Simulation summary

Within PBE0@PBE, MgSnO3 in R32 (lattice parameters set to CdSnO3 values) is found to have a theoretical smallest direct gap of 3.848 eV.
Within HSE06 hybrid DFT, a sheet of ScTeCl is found to have a theoretical band gap of 2.99 eV.
Within PBE+D3, GaAlPSb in P3m1 is found to have a bulk modulus of 63 GPa.
Within MACE-MPA-0 (machine-learned potential), a sheet of TaWS4 (uniaxially strained in-plane by +1.5%, normal to a shortest lattice vector, remaining dimensions unchanged) is found to have a lowest optical phonon at the zone centre (negative if imaginary) of 83.20 cm⁻¹.
Pd3Ag3Sn2 in Pmm2 (-0.8% biaxial strain in the (100) plane) was studied in r2SCAN meta-GGA, where its volume equals 17.1 Å³ per atom.
TiReS2Se2 in Pm (-1% (001) biaxial strain) was studied in PBE+D3(BJ), where its lattice constant a equals 5.771 Å, its lattice constant b equals 3.143 Å, its lattice constant c equals 12.31 Å, its density equals 6.785 g/cm³, its mean distance to the nearest neighbour equals 2.427 Å and its shortest distance from Ti to its first shell of neighbours equals 2.372 Å.
Within SCAN, Ba2HfZrO6 in P4/mmm (-2.4% (110) biaxial strain, out-of-plane dimension fixed) (remark: doubtful) is found to have a hole mass (harmonic mean over directions) of 1.269 m_e.
TaMoC2 in P4/mmm was studied in r2SCAN meta-GGA, where its volume equals 10.8 Å³ per atom.